{"formula": "Rb4HfTe4", "sg": "I-42m", "case": "(110) surface, 20.9 Å film", "xc": "r²SCAN", "EA [eV]": 1.73}
{"formula": "δ′-NbN", "sg": "P63/mmc", "case": "Ba on the Nb site, 1 out of 24", "xc": "GGA-PBEsol", "density of states within about 0.4 eV of the Fermi energy [states/eV per atom]": 0.253}
{"formula": "La2CoPtGe4", "sg": "Amm2", "case": "(110) surface, 6.1 Å film", "xc": "GGA-PBEsol", "density of states within about 0.2 eV of the Fermi energy [states/eV per atom]": 0.569}
{"formula": "monoclinic Ga2AlB2P5 (010)", "sg": "Cm", "case": "5.3 Å thin film", "xc": "HSE", "nearest-neighbor distance averaged over all atoms [Å]": 2.067, "geometric slab thickness excluding atomic radii [Å]": 4.117, "shortest nearest-neighbor distance [Å]": 1.910}
{"formula": "hexagonal CoMg3Zn5", "sg": "P-62m", "xc": "PET-OMat-S (machine-learned potential)", "formation energy per atom [eV atom⁻¹]": -0.06}
{"formula": "tetragonal Ag5Cu3", "sg": "P4mm", "case": "Zn on the Cu site (site 1 of 3), 1 out of 12", "xc": "PET-OMat-S (machine-learned potential)", "substitutional energy [eV]": -0.38}
{"formula": "trigonal ordered Hg0.25Zn0.75Se", "sg": "P3m1", "xc": "GGA-PBEsol", "incompressibility [GPa]": 60}
{"formula": "monoclinic VSn2S5Se", "sg": "Cm", "xc": "rVV10", "remark": "doubtful: the smearing may have much effect on the result", "net magnetic moment μ [μB/atom]": 0.11}